Within r2SCAN meta-GGA, a neutral Al-on-Zn antisite (site 1 of 3) in Sr2Zn4InAl3 in P-4m2 (30-atom cell, from the pure elements) is found to have a ΔEf of -0.12 eV.
Al_Ga^{0} (site 3 of 4) in monoclinic Al1 Ga4 In3 Sb8 in Cm (48-atom cell, from the pure elements) was studied in DFT-LDA (remark: doubtful: it includes the strain energy of another functional's geometry), where its ΔEf equals -0.11 eV.
Li_i^{0} in trigonal Pt5 S4 Se6 in P3m1 (60-atom cell, from the pure elements) was studied in rev-vdW-DF2 (remark: doubtful: it includes the strain energy of another functional's geometry), where its ΔEf equals -1.13 eV.
A neutral Ti vacancy in Ti3TaN in Pm-3m (40-atom cell, from the pure elements) was studied in HSE06 hybrid DFT (remark: doubtful: it includes the strain energy of another functional's geometry), where its ΔEf equals 5.08 eV.